DFT results

With DFT-HSE06, we obtain for Sr₄CdCuP₂As₂ [Pm, monoclinic] a DOS within ~0.2 eV of E_F of 0.282 states/eV per atom. With DFT-HSE06, we obtain for Ge₃PbC₄ [Pm, monoclinic] a DOS within ~0.2 eV of E_F of 0.195 states/eV per atom. With DFT-HSE06, we obtain for In3Al2P4Sb [Imm2] a lattice constant a of 4.125 Å, a unit cell dimension b of 4.152 Å, a c of 29.32 Å, a volumetric mass density of 4.260 g cm⁻³, an average nearest-neighbor distance of 2.491 Å and a smallest first-neighbour distance of indium of 2.546 Å. With DFT-PBEsol, we obtain for Ta7Ir [Pm-3] a DOS within ~0.2 eV of E_F of 0.850 states/eV per atom, a shear modulus (VRH average) of 94.37 GPa, a Young's modulus E in the Hill approximation of 249.4 GPa, an elastic stiffness c11 of 395.1 GPa, an elastic stiffness c12 of 152.0 GPa and an elastic stiffness c44 of 79.62 GPa. With HSE12, we obtain for Ag₁₀SiGe [Imm2, orthorhombic] a computed electronic band gap of 0.0 eV. Calculations on Mg₃CdSTe₃ [R3m, rhombohedral] with PET-OMat-S (machine-learned potential) yield an elastic stiffness c44 of 10.97 GPa, a Voigt-Reuss-Hill Poisson ratio ν_VRH of 0.343, a polycrystalline longitudinal elastic wave velocity v_l of 3.711 km/s, a polycrystalline transverse sound velocity of 1.815 km/s and an elastic Debye temperature θ_D of 191.5 K. With DFT-PBEsol, we obtain for Y₂AlGaW₂O₁₂ [P-3, trigonal] a low-frequency dielectric constant of 17. Calculations on scheelite-type YVO₄ with DFT (LDA) yield a highest Γ-point phonon frequency of the simulation cell of 849.2 cm^-1. With PET-MAD-S 1.6 (machine-learned potential), we obtain for BaSrZn2SiGa [P3m1] a bulk modulus of 46 GPa. Calculations on Ba₄MgZn₃Ge₄ [I-42m, tetragonal] with DFT-HSE06 yield a lowest optical phonon frequency at Γ (imaginary shown as negative) of 63.68 cm^-1. With DFT-PBEsol, we obtain for Al4AsSbBi2 [P2/m] (at 0.5 GPa) a lowest optical phonon frequency at Γ (imaginary shown as negative) of -31.09 cm^-1. Calculations on Li₂ZnIn₂Se₄S [Cm, monoclinic] with HSE12s+SOC yield a cell volume per atom of 25 Å^3/atom.